Si(100)-(2×1), with one F on each dimer atom, etch step (*Si)2(*SiF)CF + F2(g) → (*Si)(*SiF)CF2 + *SiF (F2 breaking the C-Si back bond; C in place of the reacting Si atom), 1.18 nm² cell
functional: r²SCAN+rVV10
remark: its k-points omit Γ, so the gap may be too wide
highest occupied level of the slab relative to the vacuum level before reaction: -6.77 eV
energy of the lowest unoccupied state of the initial slab, referenced to vacuum: -5.40 eV
top of the slab's occupied states relative to vacuum at the end of the step, with any evolved gas removed: -6.87 eV
E_LUMO − E_vac of the slab (after the step, any gaseous product desorbed): -5.29 eV

hydroxylated α-cristobalite SiO₂(101) (single silanols, 4.9 OH/nm²), reaction O-SiH2(NHtBu)* + H → O-SiH(NHtBu)* + H2 (hydrogen abstraction by a radical; following O-H* + SiH2(NHtBu)2 → O-SiH2(NHtBu)* + tBuNH2; the grafted Si is bonded to one O of the surface), 1.63 nm² cell
functional: r²SCAN+rVV10
highest occupied level of the slab relative to the vacuum level before the reaction: -6.45 eV
E_LUMO of the slab vs. vacuum (before the step): -1.18 eV
highest occupied orbital energy E_HOMO of the reacted slab (vacuum level at zero, any gaseous product desorbed): -4.89 eV
vacuum-referenced LUMO level of the slab after the step and desorption of any gaseous product: -2.57 eV